Simulation summary

Task: estimate the HSE06 hybrid DFT result for a (0 0 1)-oriented surface of CoGeTe in Pbca (slab thickness = 16.5 Å).
Answer: electron affinity (EA) 4.46 eV

Q: What does r²SCAN+D3(BJ) give for a freestanding sheet of germanium monophosphide in R-3m (layer count 3)?
A: The electron affinity (EA) is 4.73 eV.